Within transition-state theory on r2SCAN+rVV10, the reaction Mo(CO)6 → Mo(CO)5* + CO on amorphous MoO3 surface bearing 4.1 OH groups per square nanometer, a model of the native oxide on Mo metal (1.46 nm² cell, gas at 10 Pa) (remark: this method missed its lab check on sticking probabilities; from a constrained structure, not a true saddle; one patch of a glass that a learned potential made; with estimated vibrations) is found to have an Arrhenius activation energy referenced to the adsorbed state at 250 °C of 1.35 eV, a log10 of the forward prefactor in s⁻¹ at 250 °C, with the adsorbed state as the initial state of 12.8, a log10 of the first-order rate constant for reaction of the adsorbed species, in s⁻¹, at 250 °C of -0.3 and a log10 of the probability of reaction per gas-surface collision at 250 °C of -11.4.
Within transition-state theory on rev-vdW-DF2//r2SCAN+rVV10, the reaction MoCl5 → MoCl4* + Cl* at a full inhibitor layer of acetic acid (bound by AcOH → C2H3O2* + ½ H2; 7.4 per nm²), less one molecule per cell, on bare W(110) (1.48 nm² cell, gas at 10 Pa) (remark: not checked against measurements; each molecule is taken to wait as the bound ion; the adsorbed precursor is ionized, so this holds only at about one per cell; the inhibitors move aside, over an unknown barrier; with estimated vibrations) is found to have an Arrhenius activation energy referenced to the adsorbed state at 400 °C of 1.37 eV, a log10 of the first-order rate constant for reaction of the adsorbed species, in s⁻¹, at 400 °C of 1.1 and a log₁₀ of the forward reaction rate per surface site (s⁻¹) at 400 °C, back reaction ignored of -0.3.